| Crystal | Symmetry | System | Theory | Remark | Magnetic moment [μB per atom] |
|---|---|---|---|---|---|
| HfFeMg$_{4}$ | F$\bar{4}$3m | - | HISS | not the ground state | 0.10 |
| Ni$_{7}$Mg | Fm$\bar{3}$m | +1% biaxial strain in the (001) plane | DFT-PBEsol | doubtful | 0.37 |
| CeFeO$_{3}$ | R$\bar{3}$c | - | PBEsol+SOC | doubtful | 0.38 |
| Co$_{4}$PtNi | P$\bar{6}$m2 | - | HSEsol | - | 1.54 |